Computed values

Formula; Symmetry; Case; Method; Result
Zn2OTe; I-42d; -; r²SCAN+rVV10; E_f -0.92 eV atom⁻¹
Ti₂CrGa₅; P4/mmm; -; DFT (r2SCAN); average volume per atom 15.0 Å^3/atom
Ru₂OBr₂Cl₄; C2/m; (30-1) slab; r²SCAN+rVV10; surface energy σ 0.16 J/m2
Cu₂PdO₃; C2/c; -; r²SCAN+U; "maximum on-site magnetic moment 0.64 μB; Js 0.00 T; min(E_non-FM) − EFM -21 meV per magnetic atom"
Ba₂V₂Se₅; Pbam; -; DFT (r2SCAN); "maximum on-site magnetic moment 1.59 μB; Js 0.00 T"
Ba₄Ti₃TaO₁₂; P4/mmm; -; DFT (r2SCAN); "G-modulus 114 GPa; Young's modulus (Y) 283 GPa"
Y2MnFeCo2Si4; P-4m2; -; DFT (r2SCAN); average volume per atom 14.9 Å^3/atom
filled skutterudite LaFe₄Sb₁₂; -; -; DFT (r2SCAN); "mass density 7.84 g/cm^3; E_hull (compound itself excluded from the hull) 46 meV per atom; cohesive energy (E_coh) 3.26 eV atom⁻¹; DOS at EF 0.23 per eV per atom"
MnRu3; P63/mmc; -; DFT (r2SCAN); "maximum on-site magnetic moment 3.27 μB; Js 0.25 T; modulus of the electron spin polarization P(EF) 4 %; min(E_non-FM) − EFM 167 meV per magnetic atom"
Ti₂Co₃RhIn₂; P-4m2; -; DFT (r2SCAN); "mass density 8.66 g/cm^3; E_hull (compound itself excluded from the hull) 4 meV per atom; cohesive energy (E_coh) 4.62 eV atom⁻¹; DOS at EF 0.31 per eV per atom"
cubic Cs₂AgInCl₆; -; (111) slab; DFT (r2SCAN); ionisation energy 6.14 eV
ZrC2O5; P-1; -; HSE06+D3; magnetic moment per atom 0.00 μB/atom